Q: What does binary-encounter-Bethe (BEB) theory on G0W0 levels//ωB97X-D3(BJ) give for gaseous AlMe2(NMe3) (name: dimethyl(trimethylamine)aluminium) (remark: not checked against measurements)?
A: The E(σ_max) for electron-impact ionization is 67 eV.

Task: estimate the DD-PBE0 result for interstitial H in amorphous In-Mg-Zn oxide (In:Mg:Zn = 3:1:2) (Fermi level at the conduction band minimum, against ½H2) (remark: a learned potential made the glass; not checked against measurements; some of its traps are shallow in r2SCAN, and may ionise in a larger cell).
Answer: standard deviation of the formation energy over sites, charge state -1 0.42 eV

Q: What does HSE06-D3(BJ)//r²SCAN+rVV10 give for the reaction O-GeF3* + H2O → O-GeF2(OH)* + HF (co-reactant's ligand exchange; following O-H* + GeF4 → O-GeF3* + HF; the grafted Ge is bonded to one O of the surface) on α-cristobalite SiO2(101) with 4.9 single silanols per nm² (1.63 nm² cell)?
A: The vacuum-aligned lowest empty level of the slab after reaction and purge of any gaseous product is -1.89 eV.

Q: What does r²SCAN+rVV10//rev-vdW-DF2 give for the fragmentation of adsorbed Si3H8 into adsorbed SiH3SiHSiH3 and one hydrogen adatom on the Si-terminated (111) face of C54 TiSi2 precovered with bromine at an areal density of 8.8 atoms/nm² (1.36 nm² cell) (remark: the same calculation in rev-vdW-DF2 missed its lab check on clean surfaces' barriers; the layer has a lower arrangement that the search missed; the surface itself rearranges; counts from the reactant's rearranged layer; the top may be too high, as its layer is in a higher form than the reactant's; the search may have missed a lower arrangement of the layer; may include a further rebuilding of the surface; the layer is metastable; it binds differently on the clean surface; the clean surface's value is doubtful)?
A: The TS energy shift, covered minus clean surface, gas-referenced is 2.64 eV.